Computed values

Within PET-OMAD-S (machine-learned potential), Na4SnS4 (space group P-421c) (-1% uniaxial strain along [110]) is found to have a strain-induced change in total energy of 0.263 meV/atom and a uniaxial stress (tension positive) of -0.356 GPa.